Computed values

* AgSCl [No. 8]: r²SCAN+rVV10 field gradient Vzz (Cl) -8.31 ×10²¹ V/m², field gradient's asymmetry (Cl) 0.45, quadrupole coupling size (Cl) 16.4 MHz, highest NQR line (Cl) 8.48 MHz
* Cs$_2$RbAcBr$_6$ [No. 14]: r²SCAN+rVV10 field gradient Vzz (Cs) -2.91 ×10²¹ V/m², field gradient's asymmetry (Cs) 0.53, quadrupole coupling size (Cs) 0.242 MHz, highest NQR line (Cs) 0.050 MHz, field gradient Vzz (Rb) 1.73 ×10²¹ V/m², field gradient's asymmetry (Rb) 0.22
* Sr2Pd3Al5 [Ibam]: r²SCAN field gradient Vzz (Sr) 0.84 ×10²¹ V/m², field gradient's asymmetry (Sr) 0.71, quadrupole coupling size (Sr) 6.16 MHz, highest NQR line (Sr) 0.984 MHz
* NbH10C4OS2Cl3 [P1]: r²SCAN+rVV10 field gradient Vzz (Nb) -9.27 ×10²¹ V/m², field gradient's asymmetry (Nb) 0.53, quadrupole coupling size (Nb) 71.7 MHz, highest NQR line (Nb) 11.7 MHz, field gradient Vzz (O) -5.14 ×10²¹ V/m², field gradient's asymmetry (O) 0.31
* HfPt$_4$Al$_3$ [No. 166]: r²SCAN field gradient Vzz (Hf) -5.83 ×10²¹ V/m², field gradient's asymmetry (Hf) 0.00, quadrupole coupling size (Hf) 475 MHz, highest NQR line (Hf) 102 MHz
* Y$_4$ScIn$_2$ [No. 166]: r²SCAN field gradient Vzz (Sc) -0.22 ×10²¹ V/m², field gradient's asymmetry (Sc) 0.00, quadrupole coupling size (Sc) 1.17 MHz, highest NQR line (Sc) 0.250 MHz, field gradient Vzz (In) 0.54 ×10²¹ V/m², field gradient's asymmetry (In) 0.00
* La2AgAuGe2 [P-6m2]: r²SCAN field gradient Vzz (La) -0.21 ×10²¹ V/m², field gradient's asymmetry (La) 0.00, quadrupole coupling size (La) 1.05 MHz, highest NQR line (La) 0.226 MHz, field gradient Vzz (Ag) 19.8 ×10²¹ V/m², field gradient's asymmetry (Ag) 0.00
* Sc$_4$ON [No. 74]: r²SCAN field gradient Vzz (O) 0.39 ×10²¹ V/m², field gradient's asymmetry (O) 0.49, quadrupole coupling size (O) 0.244 MHz, highest NQR line (O) 0.070 MHz, field gradient Vzz (N) -0.37 ×10²¹ V/m², field gradient's asymmetry (N) 0.11